First-principles data

* ordered W₀.₅Mo₀.₅S₁.₅Se₀.₅ (space group P3m1), +2% biaxial strain in the (0001) plane: PET-MAD-S 1.6+D3(BJ) (machine-learned potential) energy relative to the unstrained cell 12.80 meV/atom, mean in-plane stress, positive in tension 5.355 GPa
* ordered Sn₀.₃₇₅Ge₀.₆₂₅ (space group P3m1), +1% biaxial strain in the (0001) plane: vdW-DF-cx energy relative to the unstrained cell 1.954 meV/atom, mean in-plane stress, positive in tension 1.150 GPa